Computed values

r2SCAN+rVV10 run on hydroxyl-covered (-111) face of monoclinic-phase HfO2 with 2.3 singly coordinated and 2.3 bridging OH species per nm², reaction [C4H9S]* + MoO2Cl2 → Cl* + [C4H9S]MoO2Cl at a full inhibitor layer of butanethiol (bound by BuSH + OH* → C4H9S* + H2O; 3.8 per nm²), 1.31 nm² surface unit cell (remark: not checked against measurements; in the adsorbed product the ligand only bridges to the surface) finished: energy change of reaction from isolated reactants to adsorbed products = -1.30 eV
rev-vdW-DF2//r2SCAN+rVV10 run on bare TiN(100) slab, reaction Mo(CO)6 → Mo(CO)5* + CO* at a full inhibitor layer of butylamine (bound by BuNH2 → C4H10N* + ½ H2; 5.6 per nm²), 1.78 nm² surface unit cell (remark: not checked against measurements; from a constrained structure, not a true saddle) finished: ETS − E(separated reactants) = 4.08 eV, transition-state destabilization by the inhibitor (positive if raised), inhibited minus uninhibited surface at their respective best sites = 4.65 eV
transition-state theory on ωB97M-V//r2SCAN+rVV10 run on amorphous SiO2 film surface with an areal OH density of 4.1/nm², dicarbonyl(cyclopentadienyl)(ethyl)ruthenium adsorbed on a full inhibitor layer of bis(dimethylamino)dimethylsilane (bound by SiMe2(NMe2)2 + H* → SiC4H12N* + C2H7N; 2.1 per nm²), less one molecule per cell,, surface cell area 1.45 nm², p = 10 Pa (remark: not checked against measurements; one patch of a glass that a learned potential made; the reference layer relaxed to a lower form; the slab has a lower form; with estimated vibrations) finished: log10 of the equilibrium fractional coverage by the intact molecule at 250 °C, ignoring reactions = -6.7
r2SCAN+rVV10 run on bare Ru(0001) surface, reaction HfCl4 → HfCl3* + Cl* at a full inhibitor layer of butylsilane (bound by SiH3(nBu) → SiC4H10* + H2; 6.3 per nm²), less one molecule per cell,, 1.57 nm² surface unit cell (remark: not checked against measurements; the inhibitors move aside, over an unknown barrier; the reference layer relaxed to a lower form) finished: energy change of reaction from isolated reactants to adsorbed products = 0.49 eV
optB88-vdW//r2SCAN+rVV10 run on bare Cu(111) surface, reaction HfCp2Me2 → HfC11H13* + CH3* (HfCp2Me2 = bis(cyclopentadienyl)dimethylhafnium) at a full inhibitor layer of 3-hexyne (bound by hexyne → C6H9* + ½ H2; 2.7 per nm²), 1.48 nm² surface unit cell (remark: not checked against measurements; a higher saddle may lie on the way; a surface atom is drawn up, over an unknown barrier; an unconfirmed saddle) finished: ETS − E(separated reactants) = 2.86 eV, barrier height measured from the adsorbed state = 3.60 eV, transition-state destabilization by the inhibitor (positive if raised), inhibited minus uninhibited surface at their respective best sites = 2.90 eV
transition-state theory on r2SCAN+rVV10 run on bare W(110) surface, reaction MoF6 → MoF5* + F* at a full inhibitor layer of butanal (bound by butanal → C4H7O* + ½ H2; 4.0 per nm²), less one molecule per cell,, surface cell area 1.48 nm², p = 10 Pa (remark: not checked against measurements; the product can fall back, so it assumes a further step that takes 1 s; with estimated vibrations) finished: log10(r_net / s⁻¹) per site at 250 °C, competing reactions neglected = 0.9, log10(r_net / s⁻¹) per site at 400 °C, competing reactions neglected = 0.7, log10(r_net / s⁻¹) per site at 550 °C, competing reactions neglected = 0.6